Computed values

| compound | space group | case | functional | remark | result |
|---|---|---|---|---|---|
| Ca2GaTaO6 | P21/c | holes | r2SCAN+SOC | The holes are so heavy that they may hop rather than move in bands, which the calculation assumes | Seebeck coefficient at 900 K (doping 1e+18 per cm³) 930 μV/K; Seebeck coefficient at 900 K (doping 1e+19 per cm³) 732 μV/K; Seebeck coefficient at 900 K (doping 1e+20 per cm³) 534 μV/K; Seebeck coefficient at 900 K (doping 1e+21 per cm³) 338 μV/K |
| BaMn2O8P2 | R-3 | at 600 K | r2SCAN+U | - | lattice thermal conductivity (a) 1.6 W/(m K); lattice thermal conductivity (b) 1.6 W/(m K); lattice thermal conductivity (c) 1.0 W/(m K) |
| NaCuO2 | C2/m | - | DFT-r2SCAN | - | static dielectric constant 8.0 |
| AsCuS2 | Pnma | at 300 K | r2SCAN+rVV10 | - | frequency below which heat is carried (50%) 41 cm-1; frequency below which heat is carried (90%) 92 cm-1 |